Computed values

PBEsol gives Hf4Se (100) in I-42d (thickness t = 12.4 Å) a surface energy σ of 1.67 J m⁻².